Simulation summary

NaSrHfNbO6 [F-43m] / PBE0@PBE / calculated E_g^dir: 5.109 eV
HfScCu2Si2 [P2_1/m], -2.4% biaxial strain in the (100) plane / r²SCAN / electronic DOS in a window of about ±0.4 eV centered on the Fermi energy: 0.413 states/eV per atom / mean in-plane stress σ_∥ (positive = tensile): -7.891 GPa
GeSSe [Ima2], on the lattice of SiSSe / r²SCAN+D3(BJ) / m_h* (harmonic average over directions): 1.843 m0
ZrSnS2Se2 [P-3m1], on the lattice of TiSnS2Se2 / PBE0 / calculated E_g^dir: 2.371 eV